Calculated properties

When As2CaRhRu (I-4m2) is calculated with r²SCAN, the mean atomic volume is 18.5 Å³/atom.
We ran r²SCAN on Ag2ZrIn (Fm-3m) and found that its mean atomic volume is 19.3 Å³/atom.
When NiZn2Zr (Cmcm) is calculated with r²SCAN, the mean atomic volume is 15.0 Å³/atom.
When Sc4IrZn (F-43m) is calculated with r²SCAN, the mean atomic volume is 20.4 Å³/atom.
We ran r²SCAN on F5K2Na2 (C2/m) and found that its mean atomic volume is 15.6 Å³/atom.
When C8H16Cl6O5Re2 (P-1) is calculated with r²SCAN+rVV10, the mean atomic volume is 11.9 Å³/atom.
When CuH3Mg (Ama2) is calculated with r²SCAN, the mean atomic volume is 9.6 Å³/atom.
We ran r²SCAN on Dy2ReC2 (Pnma) and found that its mean atomic volume is 16.5 Å³/atom.